Computed values

* monoclinic indium gallium zinc oxide (InGaZnO4) (P2/m), F_O-Al_Zn complex, alloy with ordered site occupancy: r2SCAN pairing energy (positive = bound) for (Al_Zn-F_O)•• from Al_Zn• + F_O• -0.43 eV
* alpha-Al2O3, v_Al-N_O complex: HSE06 (remark: N_O–v_Al can rearrange into a lower defect; v_Al can rearrange into a lower defect) pairing energy (positive = bound) for (N_O-v_Al)× from N_O× + v_Al× 3.69 eV, pairing energy (positive = bound) for (N_O-v_Al)′ from N_O× + v_Al′ 2.70 eV, pairing energy (positive = bound) for (N_O-v_Al)′′′ from N_O× + v_Al′′′ 0.19 eV
* orthorhombic hafnium oxide (HfO2) (Pca21), Y_Hf-Mg_Hf complex: HSE06 (remark: the host may rearrange around Mg_Hf(0)) pairing energy (positive = bound) for (Mg_Hf-Y_Hf)′ from Mg_Hf× + Y_Hf′ 0.73 eV
* wurtzite AlN (P63mc), v_N-Hf_Al complex: PBE0 pairing energy (positive = bound) for (Hf_Al-v_N)••• from Hf_Al• + v_N•• -0.83 eV, pairing energy (positive = bound) for (Hf_Al-v_N)•• from Hf_Al• + v_N• -0.36 eV, pairing energy (positive = bound) for (Hf_Al-v_N)• from Hf_Al• + v_N× 1.06 eV, pairing energy (positive = bound) for (Hf_Al-v_N)× from Hf_Al• + v_N′ 2.51 eV, pairing energy (positive = bound) for (Hf_Al-v_N)′ from Hf_Al× + v_N′ 3.16 eV, pairing energy (positive = bound) for (Hf_Al-v_N)′′ from Hf_Al× + v_N′′ 3.69 eV
* hexagonal La2O3 (P-3m1), v_La-F_O complex: r2SCAN (remark: the host may rearrange around F_O–v_La(0); F_O–v_La can rearrange into a lower defect; the host may rearrange around v_La(-1)) pairing energy (positive = bound) for (F_O-v_La)× from F_O• + v_La′ 0.46 eV
* monoclinic ZrO2 (P21/c), F_i-Hf_Zr complex: HSE06 (remark: Hf_Zr–F_i can rearrange into a lower defect; the host may rearrange around F_i(0); F_i can rearrange into a lower defect) pairing energy (positive = bound) for (Hf_Zr-F_i)× from Hf_Zr× + F_i× -0.12 eV
* beta-Ga2O3, Zr_Ga-Ca_Ga complex: r2SCAN pairing energy (positive = bound) for (Ca_Ga-Zr_Ga)• from Ca_Ga× + Zr_Ga• 0.26 eV, pairing energy (positive = bound) for (Ca_Ga-Zr_Ga)× from Ca_Ga′ + Zr_Ga• 0.54 eV
* bixbyite In2O3 (Ia-3), F_i-Mg_In complex: HSE06 (remark: Mg_In–F_i(0) can rearrange into a lower defect; Mg_In–F_i can rearrange into a lower defect; F_i can rearrange into a lower defect) pairing energy (positive = bound) for neutral pair from neutral constituents 0.34 eV